DFT results

| formula | method | remark | result |
|---|---|---|---|
| Ni₂Si on Si(110), with Bi segregated at the interface | r²SCAN | - | interface energy per unit area 1.24 J m⁻² |
| Au₃Cu on InGaAs₂(110) | r²SCAN with HSE06 band edges | this method failed its lab check | n-type Schottky barrier height 0.17 eV; p-type Schottky barrier height 0.35 eV |
| Ba₀.₅Ca₀.₅HfO₃/KTaO₃ interface, pseudomorphic on GdScO₃(001) | a dielectric-dependent hybrid with spin–orbit coupling | this method failed a lab check: barrier for electrons | conduction-band edge of KTaO₃ above that of Ba₀.₅Ca₀.₅HfO₃ -1.979 eV |
| VB₂ on 4H-SiC(0001̄) | r²SCAN with HSE06 band edges | this method failed its lab check | n-type Schottky barrier height 0.96 eV; p-type Schottky barrier height 2.17 eV |